Simulation summary

ωB97M-V/SMD//B3LYP-D4 with no outer waters predicts that [TiF₂(OH)(H₂O)₃]⁰(aq) (octahedral, doublet) has an intrinsic atomic orbital charge on Ti of 1.41 e, a mean intrinsic atomic orbital charge per F ligand of -0.63 e, a mean intrinsic atomic orbital charge per water ligand of 0.14 e, an intrinsic atomic orbital charge on the hydroxide ligand of -0.58 e, an intrinsic atomic orbital charge on the most positive H of 0.438 e and a spin population on Ti of 0.97.